Calculated properties

r2SCAN gives an In atom (bonded to 6 O at 2.11 to 2.44 Å) in indium zinc oxide (amorphous, 1 In per 5 Zn) (defect-free, quenched sample 5) (remark: such values missed their lab check, which had only other elements; a learned potential made the glass) a quadrupole coupling constant C_Q of ¹¹⁵In of 117 MHz and a quadrupolar asymmetry parameter ηQ of 0.20. LAK on r2SCAN geometries gives an In atom (bonded to 6 O; 2.86 Å from the defect) at interstitial H (charge -1; as a hydroxyl; nearest metals In at 2.6 Å, Ga at 2.8 Å, In at 2.9 Å, Ga at 3.0 Å and In at 3.1 Å) in amorphous In-Ga-Zn oxide (In:Ga:Zn = 2:3:1) (remark: such values missed their lab check, which had only other elements; a learned potential made the glass; metals trap two of the electrons, and in HSE06 such forms are almost never as stable as charge +1; includes a lasting rearrangement of the glass) a quadrupole coupling constant C_Q of ¹¹⁵In of 229 MHz. HSE06 on r2SCAN geometries predicts that an In atom (bonded to 5 O at 2.11 to 2.24 Å) in indium gallium oxide (amorphous, 2 In per 1 Ga) (defect-free, quenched sample 3) (remark: such values missed their lab check, which had only other elements; a learned potential made the glass) has a quadrupole coupling constant C_Q of ¹¹⁵In of 135 MHz. LAK on r2SCAN geometries gives an In atom (bonded to 6 O; 2.15 Å from the defect) at an O vacancy (charge +2; the missing O was bonded to 4 In; nearest metals In at 2.1 Å, In at 2.3 Å, In at 2.6 Å, In at 2.7 Å and In at 3.3 Å) in amorphous In2O3 (a-In2O3) (remark: such values missed their lab check, which had only other elements; a learned potential made the glass) a quadrupole coupling constant C_Q of ¹¹⁵In of -187 MHz. LAK on r2SCAN geometries predicts that an In atom (bonded to 5 O; 3.86 Å from the defect) at an O vacancy holding one H (charge +1; as H on metal; the missing O was bonded to 2 In, 1 Ga and 1 Zn; nearest metals In at 2.0 Å, In at 2.1 Å, Ga at 2.7 Å, Zn at 2.9 Å and Zn at 3.0 Å) in amorphous oxide with a metal composition of In:Ga:Zn = 3:2:1 (remark: such values missed their lab check, which had only other elements; a learned potential made the glass) has a quadrupole coupling constant C_Q of ¹¹⁵In of 217 MHz. HSE06 on r2SCAN geometries predicts that an In atom (bonded to 6 O at 2.08 to 2.52 Å) in indium gallium oxide (amorphous, 3 In per 1 Ga) (defect-free, quenched sample 7) (remark: such values missed their lab check, which had only other elements; a learned potential made the glass) has a quadrupole coupling constant C_Q of ¹¹⁵In of -151 MHz. r2SCAN gives an In atom (bonded to 6 O at 2.09 to 2.41 Å) in indium zinc oxide (amorphous, 1 In per 2 Zn) (defect-free, quenched sample 4) (remark: such values missed their lab check, which had only other elements; a learned potential made the glass) a quadrupole coupling constant C_Q of ¹¹⁵In of 331 MHz and a quadrupolar asymmetry parameter ηQ of 0.57. HSE06 on r2SCAN geometries gives an In atom (bonded to 4 O; to 5 O without the defect; 2.30 Å from the defect) at an O vacancy (charge +2; the missing O was bonded to 2 In and 1 Zn; nearest metals In at 2.2 Å, In at 2.3 Å, Zn at 2.5 Å, Zn at 2.9 Å and Ga at 3.5 Å) in amorphous oxide with a metal composition of In:Ga:Zn = 2:1:2 (remark: such values missed their lab check, which had only other elements; a learned potential made the glass) a quadrupole coupling constant C_Q of ¹¹⁵In of 267 MHz. LAK on r2SCAN geometries predicts that an In atom (bonded to 5 O; to 6 O without the defect; 3.47 Å from the defect) at interstitial H (charge +1; as a hydroxyl; nearest metals Ga at 2.4 Å, In at 2.6 Å, Zn at 2.9 Å, In at 3.1 Å and In at 3.2 Å) in amorphous oxide with a metal composition of In:Ga:Zn = 5:1:6 (remark: such values missed their lab check, which had only other elements; a learned potential made the glass) has a quadrupole coupling constant C_Q of ¹¹⁵In of 185 MHz. LAK on r2SCAN geometries gives an In atom (bonded to 5 O; to 6 O without the defect; 2.23 Å from the defect) at an O vacancy (charge +2; the missing O was bonded to 4 In; nearest metals In at 2.2 Å, In at 2.2 Å, In at 2.4 Å, In at 2.4 Å and In at 3.0 Å) in indium zinc oxide (amorphous, 5 In per 1 Zn) (remark: such values missed their lab check, which had only other elements; a learned potential made the glass) a quadrupole coupling constant C_Q of ¹¹⁵In of -260 MHz. LAK on r2SCAN geometries gives an In atom (bonded to 6 O; 3.93 Å from the defect) at an O vacancy (charge 0; the missing O was bonded to 2 In and 1 Zn; nearest metals In at 2.0 Å, Zn at 2.3 Å, In at 2.6 Å, Zn at 2.6 Å and In at 3.0 Å) in amorphous oxide with a metal composition of In:Ga:Zn = 2:1:3 (remark: such values missed their lab check, which had only other elements; a learned potential made the glass; it may ionize in a larger cell) a quadrupole coupling constant C_Q of ¹¹⁵In of 217 MHz. r2SCAN predicts that an In atom (bonded to 4 O; to 5 O without the defect; 2.37 Å from the defect) at an O vacancy (charge +2; the missing O was bonded to 1 In and 2 Ga; nearest metals Ga at 2.0 Å, In at 2.4 Å, Ga at 3.0 Å, Ga at 3.1 Å and Ga at 3.2 Å) in amorphous oxide with a metal composition of In:Ga:Zn = 1:2:1 (remark: such values missed their lab check, which had only other elements; a learned potential made the glass) has a quadrupole coupling constant C_Q of ¹¹⁵In of 296 MHz and a quadrupolar asymmetry parameter ηQ of 0.11. LAK on r2SCAN geometries gives an In atom (bonded to 5 O; to 6 O without the defect; 2.43 Å from the defect) at an O vacancy (charge 0; the missing O was bonded to 3 In and 1 Zn; nearest metals In at 1.8 Å, In at 2.1 Å, Zn at 2.4 Å, In at 2.4 Å and Ga at 2.9 Å) in amorphous oxide with a metal composition of In:Ga:Zn = 3:1:1 (remark: such values missed their lab check, which had only other elements; a learned potential made the glass) a quadrupole coupling constant C_Q of ¹¹⁵In of -238 MHz. r2SCAN gives an In atom (bonded to 5 O; 3.98 Å from the defect) at interstitial H (charge -1; as H on metal; nearest metals Zn at 1.9 Å, Ga at 2.0 Å, In at 2.1 Å, In at 3.1 Å and In at 3.1 Å) in amorphous In-Ga-Zn oxide (In:Ga:Zn = 10:1:1) (remark: such values missed their lab check, which had only other elements; a learned potential made the glass; usually not the lowest form at this charge) a quadrupole coupling constant C_Q of ¹¹⁵In of 164 MHz and a quadrupolar asymmetry parameter ηQ of 0.54. r2SCAN predicts that an In atom (with a share of the trapped electrons; neighbours O at 2.13 and 2.17 Å; nearest metal Ga at 2.98 Å; 1.79 Å from the defect) at an O vacancy (charge 0; the missing O was bonded to 2 In and 2 Ga; nearest metals In at 1.8 Å, Ga at 2.1 Å, Ga at 2.1 Å, In at 2.6 Å and Ga at 3.3 Å) in amorphous In-Ga oxide (In:Ga = 1:2) (remark: such values missed their lab check, which had only other elements; a learned potential made the glass) has a quadrupole coupling constant C_Q of ¹¹⁵In of -479 MHz and a quadrupolar asymmetry parameter ηQ of 0.79. r2SCAN predicts that an In atom (bonded to 5 O; to 6 O without the defect; 2.41 Å from the defect) at an O vacancy (charge +2; the missing O was bonded to 4 In; nearest metals In at 2.3 Å, In at 2.4 Å, In at 2.5 Å, In at 2.8 Å and Zn at 3.4 Å) in indium zinc oxide (amorphous, 2 In per 1 Zn) (remark: such values missed their lab check, which had only other elements; a learned potential made the glass; the sign means little, as η is near 1) has a quadrupole coupling constant C_Q of ¹¹⁵In of 182 MHz and a quadrupolar asymmetry parameter ηQ of 0.93.